The reaction O-H* + ZrCp(NMe2)3 → O-Zr(NMe2)3* + CpH (first ligand exchange) on α-cristobalite SiO2(101) surface with 4.9 single silanol groups/nm² (lateral cell size 1.63 nm²) was studied in r2SCAN+rVV10, where its net charge on the reacting Zr atom from Hirshfeld population analysis of the transition state equals 0.96 e.